- Sc2InN3 in Pmmn, (010) surface, 4.5 Å film: HSE06 electron affinity 1.91 eV
- Ag4ZnIn2 in C2/m, (100) surface, 11.6 Å film: r²SCAN (remark: doubtful) density of states within about 0.2 eV of the Fermi level 0.411 states/eV per atom
- Mg5Ga4Al4 in I4/m, (110) surface, 7.7 Å film: PBEsol surface energy 0.93 J/m2
- (110) SrSb2 surface in P21/m, 9.5 Å thick layer: r²SCAN density of states within about 0.2 eV of the Fermi level 0.455 states/eV per atom
- ZrCu2Ga in P63/mmc: r²SCAN volume 15.1 Å³/atom
- Sr4IrO6 in R-3c: HSE06 calculated widest gap near the Fermi level 2.333 eV, calculated gap between filled and empty levels 1.102 eV, largest spin moment on one atom 0.695 μB
- (100) PtCu3 surface in I4/mmm, 5.6 Å thick layer: r2SCAN+SOC work function 4.91 eV
- PbBi3Fe3TiO12 in P1: HSE06 (remark: not the ground state) calculated widest gap near the Fermi level 2.849 eV, calculated gap between filled and empty levels 2.849 eV, largest spin moment on one atom 3.979 μB
- Sr2Ni3AuSb4 in C222, As incorporated on the Sb sublattice (As_Sb) (site 1 of 3), 1/12 substitution: MS-B86bl (remark: doubtful: it includes the strain energy of another functional's geometry) substitution energy -0.12 eV
- RbSnCl2I in P21/m: PBEsol volume 35.5 Å³/atom
- FePtNi in P4mm, neutral Pt vacancy defect (Vac_Pt) (next to 5 Fe and 8 Pt), supercell of 24 atoms: PBEsol density of states within about 0.4 eV of the Fermi level 1.276 states/eV per atom, spin polarisation near the Fermi level -36.17 %, net spin moment of the cell 28.62 μB, largest spin moment on one atom 2.827 μB
- (100) NpFe2Si2 surface in I4/mmm, 3.9 Å thick layer: PBEsol+SOC (remark: doubtful) net moment 0.08 μB/atom
- NaMg7C12 in P-1, distant pair: HSE06 (remark: doubtful: the cells may be in different spin or electronic states, so their differences needn't come from the stated change) calculated widest gap near the Fermi level 1.938 eV
- (010) Ni5Al surface in Pmmn, 11.1 Å thick layer: TM net moment 0.33 μB/atom
- Sc3Zr2Co2 in C2/m: HSE06 calculated band gap 0.00 eV
- silicon diphosphide, S incorporated on the P sublattice (S_P) (site 2 of 4) in a sheet, 1/32 substitution: N12 (remark: doubtful) work function 3.96 eV